DFT results

Cs2CoSiO4 (space group Cmc2_1, #36) was studied in r2SCAN+U and HSE06, where its maximum energy harvesting figure of merit equals 0.08 GPa.
K3MnCrO8 (space group R3m, #160) was studied in DFT-r2SCAN, where its maximum energy harvesting figure of merit equals 0.11 GPa.